Q: What does HSE06 ΔSCF on r2SCAN+rVV10 geometries give for a surface Mg atom (bonded to 5 O; 2.2 Å below the adsorbate-free surface's top heavy atom) beside reacted NF3 (split into FN (on Mg and O) and 2 × F (on Mg)) on clean MgO(100) (coverage = 0.71/nm2) (remark: its lab check passed, but had no case like this; its calibration, in a metal, may not carry over; other products may be lower)?
A: The binding energy Eb of the magnesium 2p3/2 level with respect to the vacuum level of the surface without adsorbates (calibrated to one measured line) is 53.67 eV.